Within r2SCAN, Zn2InSbO6 (space group No. 146) is found to have a calculated E_gap of 2.08 eV.
BiIn7V8O28 (space group No. 5) was studied in r2SCAN, where its crystal density equals 5.20 g/cm³, its energy above the convex hull of competing phases equals 31 meV per atom and its crystal binding energy relative to isolated atoms equals 5.32 eV atom⁻¹.
KFePO4 (space group P21/c) was studied in r2SCAN+U, where its cell volume per atom equals 14.7 Å^3/atom.
Within r2SCAN, Ce2Cu2As3O (space group P4/nmm) (remark: the magnetic order is undecided) is found to have a maximum magnetic moment on an individual atom of 0.75 μ_B, a μ_0M_s of 0.03 T and an absolute spin polarisation at the Fermi level of 48 %.
SrBi6V4O20 (space group P-1) (element: O, face: (-2 1 1)) was studied in r2SCAN+U, where its formation energy of a surface O vacancy equals 3.27 eV.
ErAlO3 perovskite was studied in r2SCAN, where its E_f equals -3.69 eV atom⁻¹.
Within HSE06, CdZn3Ni36O40 (space group No. 2) is found to have a calculated E_gap of 3.94 eV.
Within r2SCAN+rVV10, orthorhombic CaNbO3 is found to have a net magnetic moment μ of 0.00 μB/atom.
Within r2SCAN, the (021) surface plane of Sr3MoN4 (space group No. 61) is found to have an E_vac − E_VBM of 2.91 eV.
Within r2SCAN+rVV10, AlSbO3 (space group No. 148) is found to have a net magnetic moment μ of 0.00 μB/atom.
CaNiAl4 (space group No. 63) was studied in r2SCAN, where its Fermi velocity (RMS average) equals 7.86 10⁵ m/s, its a-axis plasma frequency equals 6.22 eV, its intraband plasma frequency for b-axis polarisation equals 3.84 eV and its Drude plasma frequency for E ∥ c equals 5.36 eV.
Within r2SCAN, Ta2Ni5 (space group No. 72) is found to have a net magnetic moment μ of 0.00 μB/atom.
Within r2SCAN, LaCu2Ge2 (space group No. 139) is found to have a crystal density of 7.55 g/cm³, an energy above the convex hull of competing phases of -58 meV per atom, a crystal binding energy relative to isolated atoms of 4.50 eV atom⁻¹ and a DOS(EF) of 0.29 per eV per atom.
Cu2HgSnSe2S2 (space group No. 5) was studied in r2SCAN+rVV10, where its G equals 22 GPa and its E equals 60 GPa.
GdFeSi (space group No. 129) was studied in r2SCAN, where its cell volume per atom equals 18.4 Å^3/atom.
The (001) surface plane of scheelite ErVO4 was studied in r2SCAN+rVV10 (remark: 4f levels left out), where its electron affinity Eea calculated with a semilocal XC functional equals 4.63 eV and its semilocal ionization energy equals 7.68 eV.
The (131) surface of Mg2Rh3Ga (space group Cmmm) was studied in r2SCAN, where its work function φ equals 4.40 eV.
Within HSEsol, Bi7Al16AsSe32 (space group No. 79) is found to have a cell volume per atom of 26.5 Å^3/atom.
Within TASK, BaGa(BO3)F2 (space group No. 176) is found to have a calculated direct–fundamental bandgap difference (TASK) of 0.45 eV.
Within r2SCAN, the (100) surface plane of Rb2MgZnF6 (space group No. 225) (remark: from the mean of two faces 2.0 eV apart) is found to have a semilocal ionization energy of 7.19 eV and an electron affinity Eea calculated with a semilocal XC functional of 0.60 eV.
Bi2In2Te5 (space group No. 164) was studied in HSE06, where its calculated E_gap equals 0.00 eV.
A neutral missing nickel atom (VNi) in Fe3Ni4Ga (space group No. 139) was studied in r2SCAN, where its net moment change per monovacancy (ΔM_vac) equals -0.62 μ_B.
Os on Ge's site in BeGeAsP (space group Cc) was studied in the study of a defect (r2SCAN, against HSE06's band edges), where its mid-gap defect formation energy in the most favourable chemical-potential limit equals 2.04 eV.
IrIn3 (space group No. 136) was studied in r2SCAN+rVV10, where its net magnetic moment μ equals 0.00 μB/atom.